* unsupported 6-cation-layer (001) slab cleaved from ferroelectric o-ZrO$_{2}$ (Pca21), polar c axis, 1×2 supercell, 1 OH⁻ adsorbed on the positive surface and as many H⁺ on the negative surface per 53 Å² cell: LDA on r2SCAN+rVV10 geometries (remark: not checked against measurements; includes the effect of the field from its faces' net charge) slab energy in excess of the bulk crystal and free H$_{2}$O at 0 K, divided by the total area of both surfaces 1.562 J m⁻², energy with respect to the bulk monoclinic (P21/c) phase and isolated H$_{2}$O at 0 K 473.8 meV per cation
* unsupported 6-cation-layer (001) slab cleaved from ferroelectric o-HfO$_{2}$ (Pca21), polar c axis, 2 H$_{2}$O adsorbed on each surface per 26 Å² cell, surfaces labeled by the as-cut polarization: r2SCAN+rVV10 (remark: not checked against measurements; the film left that phase as it relaxed, and what it became depends on the search) slab energy in excess of the bulk crystal and free H$_{2}$O at 0 K, divided by the total area of both surfaces -0.077 J m⁻², energy with respect to the bulk monoclinic (P21/c) phase and isolated H$_{2}$O at 0 K 23.8 meV per cation
* isolated slab with 4 metal-atom layers built from bulk P42/nmc Hf$_{0.5}$Zr$_{0.5}$O$_{2}$ in the (110) orientation, planes indexed in a 3.6 × 3.6 × 5.2 Å lattice, alternating hafnium and zirconium planes, 2 F replacing oxygen at each of 2 site(s) per 26 Å² per face: r2SCAN+rVV10 (remark: not checked against measurements; the film left that phase as it relaxed, and what it became depends on the search) area-normalized excess energy ΔE/2A (average of both faces, relative to the crystal and free HF and H$_{2}$O at 0 K) -1.537 J m⁻², ΔE vs. bulk m-phase (P21/c) and free HF and H$_{2}$O at 0 K -534.0 meV per cation, absolute value of the vacuum-level discontinuity across the film 0.00 eV